- LaNi2P2 (I4/mmm), lattice fixed to that of CaNi2P2: r²SCAN c-axis resistivity–mean free path product 12.15 10⁻¹⁶ Ω m²
- YNi2Si2 (I4/mmm): r²SCAN c-axis resistivity–mean free path product 8.422 10⁻¹⁶ Ω m²
- ζ′-Au5Sn: r²SCAN c-axis resistivity–mean free path product 15.71 10⁻¹⁶ Ω m²
- LaAl2As2 (P-3m1): GGA-PBEsol c-axis resistivity–mean free path product 17.76 10⁻¹⁶ Ω m²
- TiWGe4 (P4/mmm): r²SCAN c-axis resistivity–mean free path product 21.28 10⁻¹⁶ Ω m²
- hexagonal close-packed osmium: WC c-axis resistivity–mean free path product 4.316 10⁻¹⁶ Ω m²
- tetragonal BaNi2As2 (I4/mmm): r²SCAN c-axis resistivity–mean free path product 27.15 10⁻¹⁶ Ω m²
- AuAg2Sb (P3m1): r²SCAN c-axis resistivity–mean free path product 12.26 10⁻¹⁶ Ω m²
- L12 TiPd3 (Pm-3m), under uniaxial strain of +1.6% in the [001] direction, other dimensions fixed: r²SCAN c-axis resistivity–mean free path product 31.88 10⁻¹⁶ Ω m², strain-induced change in total energy 3.181 meV atom⁻¹, uniaxial stress σ (positive in tension) 4.326 GPa
- TaMo2CN2 (P3m1): r²SCAN c-axis resistivity–mean free path product 20.64 10⁻¹⁶ Ω m²
- beta-lithium aluminide, -1% (001) biaxial strain: r²SCAN c-axis resistivity–mean free path product 36.66 10⁻¹⁶ Ω m², strain-induced change in total energy 0.766 meV atom⁻¹, average in-plane stress (tensile positive) -0.813 GPa
- Ti2AgAl (P3m1): r²SCAN c-axis resistivity–mean free path product 161.3 10⁻¹⁶ Ω m²
- ZrHfC2 (P-6m2): GGA-PBEsol c-axis resistivity–mean free path product 16.98 10⁻¹⁶ Ω m²
- LaIrSi3 (I4mm), +2% (001) biaxial strain: GGA-PBEsol c-axis resistivity–mean free path product 17.08 10⁻¹⁶ Ω m², strain-induced change in total energy 9.894 meV atom⁻¹, average in-plane stress (tensile positive) 4.299 GPa
- titanium diboride (TiB2) (P6/mmm), lattice fixed to that of MgB2: GGA-PBE c-axis resistivity–mean free path product 25.36 10⁻¹⁶ Ω m²
- Pt2Al3 (P-3m1), +1% axial strain in the [0001] direction: r²SCAN c-axis resistivity–mean free path product 28.32 10⁻¹⁶ Ω m², strain-induced change in total energy 1.291 meV atom⁻¹, uniaxial stress σ (positive in tension) 2.554 GPa